[r²SCAN+rVV10] amorphous Ge13Se87 (remark: a learned potential made the glass): harmonic specific heat at 500 K = 0.313 J/g·K, harmonic specific heat at 600 K = 0.315 J/g·K
[r²SCAN+rVV10] Ge28Se20S52 glass (remark: a learned potential made the glass): harmonic specific heat at 500 K = 0.453 J/g·K, harmonic specific heat at 600 K = 0.459 J/g·K
[r²SCAN+rVV10] Sb52Te48 glass (remark: a learned potential made the glass): harmonic specific heat at 100 K = 0.170 J/g·K, harmonic specific heat at 150 K = 0.185 J/g·K, harmonic specific heat at 200 K = 0.192 J/g·K, harmonic specific heat at 250 K = 0.195 J/g·K, harmonic specific heat at room temperature = 0.196 J/g·K, harmonic specific heat at 400 K = 0.198 J/g·K
[r²SCAN+rVV10] Ge8Sb29Te10Se53 glass (remark: a learned potential made the glass): harmonic specific heat at 100 K = 0.197 J/g·K, harmonic specific heat at 150 K = 0.226 J/g·K, harmonic specific heat at 200 K = 0.240 J/g·K, harmonic specific heat at 250 K = 0.247 J/g·K, harmonic specific heat at room temperature = 0.251 J/g·K, harmonic specific heat at 400 K = 0.255 J/g·K